First-principles data

| Formula | Case | Functional | Remark | Result |
|---|---|---|---|---|
| gas-phase dissociative ionization e⁻ + TMCTS → C4H15O4Si4 (SMILES C[Si]1O[SiH](C)O[SiH](C)O[SiH](C)O1) + H⁺ + 2 e⁻ | parent molecule: 2,4,6,8-tetramethylcyclotetrasiloxane | r²SCAN-D4//ωB97X-D3(BJ) | not checked against measurements | 0 K thermochemical limit for the reaction 17.44 eV |
| B–H bond scission of BH* to B* + H* over W(110) | - | rev-vdW-DF2 | - | TS B···H distance (bond cleavage) 1.79 Å; magnitude of the TS imaginary frequency with the slab atoms held fixed 797 cm^-1; net Bader charge of the adsorbate at the transition state -0.94 e; change in forward activation energy on including zero-point energy -0.06 eV |